Calculated properties

Formula & Case & Theory & Result \\
\hline
bare WC(0001), ending in W & recoil ejection of W from the surface, 0.88 nm² slab at 0 K, outermost W with 3 bonds to substrate C, launched at 13.21 eV along the outward normal, single run & r2SCAN molecular dynamics & magnetic moment within the W's atomic spheres (at 15.29 fs) 0.00 μB; magnetic moment within the W's atomic spheres (at 30.88 fs) 1.33 μB; magnetic moment within the W's atomic spheres (at 49.08 fs) 2.72 μB; magnetic moment within the W's atomic spheres (at 72.47 fs) 3.45 μB; magnetic moment within the W's atomic spheres (at 98.46 fs) 3.87 μB; magnetic moment within the W's atomic spheres (at 129.66 fs) 4.18 μB \\
initially clean W(110) with 4.7 H atoms added per nm² & recoil ejection of W from the surface, kick along the outward normal to W, 10 W-W and 2 W-H bonds to the surface, 1.11 Å below the highest atom, 0.85 nm² cell at 0 K, one trajectory at 11.54 eV recoil & r2SCAN molecular dynamics & magnetic moment within the W's atomic spheres (at 161.42 fs) 4.35 μB; magnetic moment within the W's atomic spheres (at 210.32 fs) 4.48 μB; magnetic moment within the W's atomic spheres (at 271.33 fs) 4.53 μB \\